First-principles data

r2SCAN+rVV10 gives a free-standing (101) film of 4 cation layers cut from polar orthorhombic (Pca21) ZrO2 (polar axis c, with 1 × (OH⁻ added on the positive face and H⁺ added on the negative face) per 37 Å² cell) (remark: the same calculation in HSE06 missed its lab check; sensitive to the arrangement of H; the k-mesh can miss a band edge) an ionisation potential from the bulk valence band maximum at the positively polarised face of 6.36 eV and an IP (bulk VBM, P⁻ surface) of 6.55 eV.
one-shot HSE06 on r2SCAN+rVV10 orbitals and geometries gives a substrate-free HfO2 film with a thickness of 8 cation layers, cut parallel to the (101) plane of the polar Pca21 crystal (polar axis c, in-plane lattice relaxed, with areas as cut, with 1 × (OH⁻ added on the positive face and H⁺ added on the negative face) per 36 Å² cell) (remark: this method missed its lab check; sensitive to the arrangement of H; the k-mesh can miss a band edge) an ionisation potential from the bulk valence band maximum at the positively polarised face of 7.05 eV and an IP (bulk VBM, P⁻ surface) of 7.03 eV.
one-shot HSE06 on r2SCAN+rVV10 orbitals and geometries gives a substrate-free Hf0.5Zr0.5O2 film with a thickness of 5 cation layers, cut parallel to the (111) plane of the polar Pca21 crystal (polar axis along c, alternating Hf and Zr planes, 1 H2O adsorbed on each surface and 1 H⁺ transferred from the positive to the negative surface per 45 Å² cell) (remark: this method missed its lab check; sensitive to the arrangement of H; the k-mesh can miss a band edge) an ionisation potential from the bulk valence band maximum at the positively polarised face of 7.72 eV and an IP (bulk VBM, P⁻ surface) of 7.04 eV.